We ran GGA-PBEsol on Al₄AsBi₃ in P4̄m2 and found that its formation energy from the elements is 0.0 eV atom⁻¹.